{"formula": "diamond cubic Si", "sg": "Fd-3m", "case": "Ga on Si's site next to In on Si's site, net spin 1 μB at charge -1 and 0 μB at charge -2", "xc": "HSE06", "remark": "the pair isn't bound at some charges; such values missed their lab check", "emission width at 0 K (hole capture at charge -2) [eV]": 0.15}
{"formula": "monoclinic HfO2", "sg": "P21/c", "case": "vacancy of O next to interstitial H, on the O site with 3 Hf neighbours at a mean 2.08 Å, net spin 0 μB at charge +1 and 1 μB at charge 0", "xc": "DD-r²SCAN", "remark": "one charge is never the lowest (negative U); the host also self-traps holes; such values missed their lab check", "emission width at 0 K (hole capture at charge 0) [eV]": 0.52}
{"formula": "wurtzite GaN", "sg": "P63mc", "case": "Be on Ga's site next to a vacancy of Ga, net spin 1 μB at charge +1 and 0 μB at charge 0, in a metastable form at charge 0", "xc": "DD-r²SCAN", "remark": "the same atoms are lower as another defect; such values missed their lab check", "emission width at 0 K (electron capture at charge +1) [eV]": 0.45, "emission width at 0 K (hole capture at charge 0) [eV]": 0.44}
{"formula": "AlN", "case": "(V_N + Hf_Al) complex, total magnetic moment 1 μB for q = +1 and 2 μB for q = 0", "xc": "HISS", "remark": "such values missed their lab check", "emission width at 0 K (electron capture at charge +1) [eV]": 0.52, "emission width at 0 K (hole capture at charge 0) [eV]": 0.53}